Calculated properties

When the (110) surface plane of orthorhombic Pd₃Te₂ (Cmcm, No. 63) (11.1 Å thin film) is calculated with r2SCAN (remark: doubtful), the density of electronic states g(E) within roughly 0.2 eV on either side of the Fermi level is 0.480 states/eV per atom. We ran r2SCAN+D3(BJ)-ATM on a neutral nitrogen vacancy defect (site 3 of 8) in monoclinic GaIn₃N₄ (Cm, No. 8) (32-atom cell, μi = μi(pure element)) and found that its formation energy E_f is 2.10 eV.